Calculated properties

## a-SiO2 (4.1 OH/nm²), HfI4 adsorbed on a full inhibitor layer of (dimethylamino)trimethylsilane (bound by SiMe3(NMe2) + H* → SiC3H9* + C2H7N; 2.8 per nm²), less one molecule per cell,, surface cell area 1.45 nm², p = 10 Pa
transition-state theory on ωB97M-V//r²SCAN+rVV10 results
remark: not checked against measurements; one patch of a glass that a learned potential made; the slab has a lower form; with estimated vibrations
log10 of the equilibrium fractional coverage by the intact molecule at 250 °C, ignoring reactions: -4.5

## a-Si3N4 surface bearing 4.3 NH2 groups and 4.3 NH groups per nm², Mo(CO)6 adsorbed, surface cell area 1.16 nm², p = 10 Pa
transition-state theory on r²SCAN+rVV10 results
remark: not checked against measurements; one patch of a glass that a learned potential made; the slab has a lower form
log10 of the equilibrium fractional coverage by the intact molecule at 250 °C, ignoring reactions: -8.4